DFT results

ωB97M-V//r²SCAN+rVV10 predicts that the reaction O-H* + Ru(tmm)(CO)3 → O-Ru(CO)3(tmm·H)* (Ru(tmm)(CO)3 = tricarbonyl(trimethylenemethane)ruthenium) at a full inhibitor layer of bis(dimethylamino)dimethylsilane (bound by SiMe2(NMe2)2 + H* → SiC4H12N* + C2H7N; 3.1 per nm²), less one molecule per cell, on amorphous Ta2O5 with 4.7 OH/nm² (surface cell area 1.27 nm²) (remark: not checked against measurements; one patch of a glass that a learned potential made; the slab has a lower form) has a reaction energy to the adsorbed products, relative to the separated reactants of -0.60 eV.
rev-vdW-DF2//r²SCAN+rVV10 gives the reaction 1/2 N2(g) → N(surface) on molybdenum (110) surface, bare before adsorption, with 14.3 × 10¹⁴ N atoms/cm² adsorbed (0.84 nm² supercell) (remark: r2SCAN+rVV10 missed its lab check; a rebuilt layer, which a real surface needn't reach) an integral reaction energy at this coverage, averaged from zero coverage of -1.37 eV and an avg. reaction energy, initial coverage 10.7 nm⁻², final coverage as stated of -0.91 eV.
harmonic transition-state theory on rev-vdW-DF2 gives the bond scission of adsorbed CHCHO that gives C2H2* and O* on iridium (111) (remark: this method missed its lab check on barriers) a log10 of the forward rate constant in s⁻¹ at 200 °C of -1.1, a log10 of the forward rate constant in s⁻¹ at 300 °C of 1.4, a log10 of the forward rate constant in s⁻¹ at 400 °C of 3.1 and a log10 kb (s⁻¹ per site, unit coverages) at 300 °C of 0.4.
r²SCAN + spin-orbit coupling gives Ag3O [P-31m, No. 162] (r2SCAN-relaxed structure) (remark: it has a gap, or nearly one, in some functional, so may be no metal) an areal ballistic conductance for transport normal to the (0001) plane of 0.134 ×10¹⁵ S/m², an areal ballistic conductance for transport normal to the (10-10) plane of 0.112 ×10¹⁵ S/m², an areal ballistic conductance for transport normal to the (11-20) plane of 0.112 ×10¹⁵ S/m² and an areal ballistic conductance for transport normal to the (10-11) plane of 0.123 ×10¹⁵ S/m².